DD-PBE0 on HSE06 geometries gives Si-site Mg next to Si-site Al in 4H-silicon carbide (space group P6$_3$mc) (4H polytype, charge -1, spin 1, on the hexagonal site of Si and the quasi-cubic site of Si, about Cs symmetry, nucleus: Si with 4 C at 1.85 to 1.89 Å, 3.84 Å from the atom with the most spin, mean of 2 alike) a Voronoi spin population of the atom of 0.005 electrons.

DD-PBE0 on HSE06 geometries gives Hf-site Sc next to O-site C in m-hafnia (charge 0, spin 1/2, on the O site with 3 Hf at a mean 2.08 Å, about C1 symmetry, nucleus: Hf with 6 O at 2.01 to 2.29 Å and 1 C at 2.49 Å, 2.49 Å from the atom with the most spin) a Voronoi spin population of the atom of 0.073 electrons.